First-principles data

PBEsol on HSE06 geometries predicts that a Pd atom occupying a Si lattice site (Pd$_\text{Si}$) in beta-silicon nitride (P6$_3$/m, hexagonal) (charge -1, spin 3/2, about Cs symmetry, nucleus: N with 3 Si at 1.75 Å, 2.94 Å from the atom with the most spin) (remark: the ground state is unsure) has an isotropic ¹⁴N hfcc of 2.06 MHz, an axial part b of the ¹⁴N hyperfine interaction (A∥ = a$_{iso}$ + 2b) of 0.84 MHz, a C$_Q$(¹⁴N) of -1.98 MHz and a ∫(ρ↑ − ρ↓) dV over the atom's Voronoi cell of 0.047 electrons. binary-encounter-Bethe (BEB) theory on Hartree-Fock orbitals with an ωB97M-V threshold gives gaseous GaMeF (name: fluoro(methyl)gallium) (remark: this method missed its lab check) a total electron ionization (EI) cross-section maximum of 6.68 Å². PBEsol predicts that Sb_6 on TiN(111):F, with F in all sites of the next N layer (lowest-energy structure found, unreacted with the surface) (remark: the same calculation in r2SCAN+rVV10 missed its lab check; an idealized termination) has a per-atom atomization energy of the supported cluster, to free atoms and the bare surface of 2.59 eV, a fragmentation energy into adsorbed clusters of 4 and 2 atoms of 1.45 eV and a fragmentation energy into adsorbed clusters of 3 and 3 atoms of 3.20 eV. rev-vdW-DF2 gives solid C3H9BF3P (SMILES C[P+](C)(C)[B-](F)(F)F) (molecular solid, P21/m, 2 f.u. per primitive cell) (remark: this method missed its lab check on differences between like compounds; probably too high, as the crystal has no thermal expansion or disorder) a molar sublimation entropy Δ_subS_m(298 K, 1 bar) of 201 J/(mol K). r2SCAN predicts that an O vacancy near the SiO$_2$/Si(001) interface (model 3) (0.9 Å into the Si from interface 1, total charge 0, reaction: among the atoms of Si-Si + NH3, a step that breaks N-H and forms Si-H) (remark: one path at one site in one model; not checked against measurements) has an E$_{IS}$ relative to neutral site + NH$_3$(g) of -0.32 eV and a final-state energy relative to the isolated neutral site and gas-phase NH$_3$ of -0.70 eV. ωB97X-D3(BJ) gives the gas-phase protolysis IrF6 + CH3SH → Ir(CH3S)F5 + HF (remark: spin-contaminated; a ground state's spin is unsure) an entropy of reaction at 298 K and 1 bar of 2.5 J/(mol K) and a ΔZPVE from reactants to products of -5.0 kJ/mol. HSE06 on r2SCAN geometries gives an In atom (bonded to 6 O and 1 H; to 6 O without the defect; 2.32 Å from the defect) at interstitial H (charge -1; as H on metal; nearest metals Zn at 1.7 Å, Ga at 2.0 Å, In at 2.2 Å, In at 2.3 Å and Zn at 2.9 Å) in amorphous 2:3:1 indium-gallium-zinc oxide (remark: such values missed their lab check, which had only other elements; a learned potential made the glass; usually not the lowest form at this charge) an indium-115 quadrupolar coupling C_Q of -286 MHz. RPBE//r2SCAN+rVV10 gives the ligand transfer F* + Htfac → tfac* + HF (tfac = trifluoroacetylacetonate), which hands tfac to a top Li atom (originally bonded to 5 F) on LiF(100) (1.18 nm² cell) (remark: not checked against measurements) an adsorption energy E$_{ads}$ prior to reaction, with negative values for exothermic adsorption of 0.45 eV and a reaction energy to the adsorbed products, referenced to the separated reactants, excluding desorption of 1.75 eV.